compound; symmetry; case; theory; result; expt.
SnPtS4; C2/m; -; optB88-vdW; lowest q = 0 optical phonon frequency ν_opt (minus sign if imaginary) 93.52 1/cm; -
Ni2AgAl; Fm-3m; with the lattice vectors of Ni2GaAl; GGA-PBEsol; lowest q = 0 optical phonon frequency ν_opt (minus sign if imaginary) 206.0 1/cm; -
CuCd; Pm-3m; +0.5% biaxial strain in the (001) plane; r²SCAN; lowest q = 0 optical phonon frequency ν_opt (minus sign if imaginary) 159.9 1/cm; -
Mg2MnVO6; P4/mmm; -; PET-OMat-S (machine-learned potential); lowest q = 0 optical phonon frequency ν_opt (minus sign if imaginary) -240.0 1/cm; -
HfWN2; P-6m2; -; GGA-PBEsol; lowest q = 0 optical phonon frequency ν_opt (minus sign if imaginary) 98.01 1/cm; -
carbon dioxide; P6222; -; GGA-PBEsol; "lowest q = 0 optical phonon frequency ν_opt (minus sign if imaginary) -244.9 1/cm; mean high-frequency relative permittivity 3.317; static refractive index n(0) averaged over directions 1.821; refractive index difference n_e − n_o -0.002"; CO2 (cubic): refractive index = 1.4 (at 589 nm, solid CO2)
InSc5N6; P-6m2; -; GGA-PBEsol; lowest q = 0 optical phonon frequency ν_opt (minus sign if imaginary) 106.6 1/cm; -
ordered SnS1.6Se0.4; P-3m1; P-3m1 ordered phase, 20% dissimilar pairs; MACE-MPA-0+D3(BJ) (machine-learned potential); lowest q = 0 optical phonon frequency ν_opt (minus sign if imaginary) 15.03 1/cm; -
ordered W0.5Mo0.5S2; P-6m2; -; PBE+D3(BJ); "lowest q = 0 optical phonon frequency ν_opt (minus sign if imaginary) 33.84 1/cm; mean high-frequency relative permittivity 12.18"; -
hafnia; -; 2D form, biaxial in-plane strain ε = +2.4%; PET-MAD-S 1.6 (machine-learned potential); lowest q = 0 optical phonon frequency ν_opt (minus sign if imaginary) 226.5 1/cm; -
brookite titania; Pbca; -; r²SCAN; lowest q = 0 optical phonon frequency ν_opt (minus sign if imaginary) 123.3 1/cm; -
A15 trivanadium silicide; Pm-3n; -; GGA-PBEsol; lowest q = 0 optical phonon frequency ν_opt (minus sign if imaginary) 94.57 1/cm; -